DFT results

## TaCoRuPt (Pmmm)
r2SCAN meta-GGA results
bulk modulus B$_0$: 256 GPa

## Pr6Fe13Hg (I4/mcm)
r2SCAN meta-GGA results
magnitude of the Pr spin magnetic moment with spin-orbit coupling, excluding 4f moments: 0.28 μ_B
net spin magnetic moment with spin-orbit coupling, excluding 4f moments: 30.50 μB per formula unit

## tetragonal VWMo (I4mm, No. 107)
r2SCAN meta-GGA results
stiffness matrix element C$_{11}$: 471 GPa
stiffness matrix element C$_{12}$: 157 GPa
stiffness matrix element C$_{13}$: 165 GPa
stiffness matrix element C$_{33}$: 473 GPa
stiffness matrix element C$_{44}$: 94.3 GPa
stiffness matrix element C$_{66}$: 94.2 GPa

## monoclinic Ba$_2$Pd$_6$ZnSn (C2/m, No. 12)
r2SCAN meta-GGA results
Ba 5d projected DOS at the Fermi level (states/eV per Ba atom): 0.18
Pd 4d projected DOS at the Fermi level (states/eV per Pd atom): 0.14
Zn 3d projected DOS at the Fermi level (states/eV per Zn atom): 0.007
Sn 5s projected DOS at the Fermi level (states/eV per Sn atom): 0.034
Sn 5p projected DOS at the Fermi level (states/eV per Sn atom): 0.59

## orthorhombic YFe$_2$Al (Pmma, No. 51)
r2SCAN meta-GGA results
L* (CIELAB colour): 78
a* coordinate in CIELAB color space: 0.00
b* (CIELAB color): 0.00
C* value in CIELAB color space: 0.00

## monoclinic Fe$_4$Al$_{13}$ (C2/m, No. 12)
r2SCAN meta-GGA results
remark: metallic, and in good metals electrons carry most of the heat
B/G ratio: 1.45
longitudinal sound velocity v$_L$: 7.57 km s⁻¹
transverse acoustic velocity: 4.54 km s⁻¹
Debye sound velocity v$_D$: 5.03 km s⁻¹
θ$_D$: 620 K
minimum lattice thermal conductivity: 1.6 W/m-K

## Sc2GeTe (R3m)
r2SCAN meta-GGA results
Sc 3d orbital occupancy per atom: 1.8
normalized first moment of the occupied Sc 3d projected density of states about E$_F$: -1.99 eV
Ge 4s orbital occupancy per atom: 1.5
normalized first moment of the occupied Ge 4s projected density of states about E$_F$: -8.20 eV
Ge 4p orbital occupancy per atom: 3.4
normalized first moment of the occupied Ge 4p projected density of states about E$_F$: -1.78 eV

## tetragonal V$_{15}$WFe$_4$ (P4/mmm, No. 123)
r2SCAN meta-GGA results
J$_s$: 0.044 T
DOS spin polarization at E$_F$: 20 %